Computed values

compound & symmetry & system & theory & surface energy σ [J m-2] \\
\hline
Sc$_{2}$Co$_{3}$Ga & #194 & (20$\bar{2}$3)-oriented surface & r2SCAN & 1.92 \\